free pair of neutral phosphorus and silver atoms, state: lowest found, energy reference: free atoms / scalar-relativistic CCSD(T) (remark: not checked against measurements) / interaction energy (1.2 Å apart): 40.66 eV / interaction energy (1.3 Å apart): 25.67 eV / interaction energy (1.4 Å apart): 15.97 eV / interaction energy (1.5 Å apart): 9.843 eV / interaction energy (1.6 Å apart): 5.650 eV / interaction energy (1.8 Å apart): 1.062 eV
free pair of neutral neon and chlorine atoms, state: lowest found, energy reference: free atoms / scalar-relativistic MP2 (remark: not checked against measurements) / interaction energy (1 Å apart): 37.01 eV / interaction energy (1.1 Å apart): 25.10 eV / interaction energy (1.2 Å apart): 17.71 eV / interaction energy (1.3 Å apart): 12.74 eV / interaction energy (1.4 Å apart): 9.125 eV / interaction energy (1.5 Å apart): 6.443 eV
free pair of neutral calcium and bromine atoms, state: lowest found, energy reference: free atoms / scalar-relativistic r²SCAN (remark: not checked against measurements) / interaction energy (0.6 Å apart): 719.2 eV / interaction energy (0.7 Å apart): 445.5 eV / interaction energy (0.8 Å apart): 290.5 eV / interaction energy (0.9 Å apart): 192.5 eV / interaction energy (1 Å apart): 127.0 eV / interaction energy (1.1 Å apart): 84.62 eV
an isolated pair of neutral Mo and Os atoms, lowest electronic state found, relative to the separate atoms / scalar-relativistic r²SCAN (remark: not checked against measurements; lacks spin-orbit coupling, which matters here) / interaction energy (1.1 Å apart): 134.9 eV / interaction energy (1.2 Å apart): 80.05 eV / interaction energy (1.3 Å apart): 45.99 eV / interaction energy (1.4 Å apart): 25.08 eV / interaction energy (1.5 Å apart): 12.41 eV / interaction energy (1.6 Å apart): 4.891 eV
an isolated pair of neutral Si and Ga atoms, lowest electronic state found, relative to the separate atoms / scalar-relativistic MP2 (remark: not checked against measurements) / interaction energy (0.5 Å apart): 854.1 eV / interaction energy (0.7 Å apart): 283.6 eV / interaction energy (0.8 Å apart): 165.4 eV / interaction energy (0.9 Å apart): 101.0 eV / interaction energy (1 Å apart): 64.50 eV / interaction energy (1.1 Å apart): 42.27 eV
free pair of neutral selenium and antimony atoms, state: lowest found, energy reference: free atoms / scalar-relativistic ωB97M-V (remark: not checked against measurements) / interaction energy (1.3 Å apart): 55.76 eV / interaction energy (1.4 Å apart): 36.35 eV / interaction energy (1.5 Å apart): 23.02 eV / interaction energy (1.6 Å apart): 13.81 eV / interaction energy (1.8 Å apart): 3.277 eV / interaction energy (2 Å apart): -1.243 eV
free pair of neutral hydrogen and indium atoms, state: lowest found, energy reference: free atoms / scalar-relativistic r²SCAN (remark: not checked against measurements) / interaction energy (0.25 Å apart): 647.3 eV / interaction energy (0.3 Å apart): 440.1 eV / interaction energy (0.35 Å apart): 305.4 eV / interaction energy (0.4 Å apart): 215.6 eV / interaction energy (0.45 Å apart): 155.0 eV / interaction energy (0.5 Å apart): 113.6 eV
free pair of neutral oxygen and neon atoms, state: lowest found, energy reference: free atoms / scalar-relativistic CCSD(T) (remark: not checked against measurements) / interaction energy (0.7 Å apart): 65.90 eV / interaction energy (0.8 Å apart): 37.90 eV / interaction energy (0.9 Å apart): 22.71 eV / interaction energy (1 Å apart): 14.27 eV / interaction energy (1.1 Å apart): 9.449 eV / interaction energy (1.2 Å apart): 6.607 eV